Computed values

When Al₄AsN₂P [P3m1] is calculated with EV93, the density of states within about 0.4 eV of the Fermi level is 0.038 states/eV per atom. We ran hybrid DFT (HSE06) on a neutral V_O center (next to 2 Pt and 1 Ru) in O₄PtRu [P2₁/c] (24-atom host supercell) and found that its density of states within about 0.4 eV of the Fermi level is 0.135 states/eV per atom. We ran hybrid DFT (HSE06) on an Al_Si center (next to 1 C) in CGe₃Si [Cm] (dopant: Al, 16.7%) and found that its density of states within about 0.4 eV of the Fermi level is 0.057 states/eV per atom. We ran DFT-PBEsol on HfN₂SiZr₃ [C2] and found that its density of states within about 0.4 eV of the Fermi level is 0.528 states/eV per atom. We ran hybrid DFT (HSE06) on a neutral V_Rh center (next to 2 Ni and 10 Rh) in NiRh₇ [Fm3̄m] (32-atom host supercell) and found that its density of states within about 0.4 eV of the Fermi level is 0.779 states/eV per atom, its spin polarisation near the Fermi level is -5.08 % and its largest spin moment on one atom is 1.495 μB. When a neutral V_O center in O₆PtRa₂Sc [Fm3̄m] (40-atom host supercell) is calculated with hybrid DFT (HSE06), the density of states within about 0.4 eV of the Fermi level is 0.393 states/eV per atom. We ran rVV10 on a Nb_Ta center (site 3 of 4) in MoSe₁₀Ta₄ [Cm] (substituted fraction x = 1/12) and found that its density of states within about 0.4 eV of the Fermi level is 0.577 states/eV per atom. We ran DFT (r2SCAN) on AsSn₄Te₇ [P3̄m1] and found that its density of states within about 0.4 eV of the Fermi level is 0.419 states/eV per atom.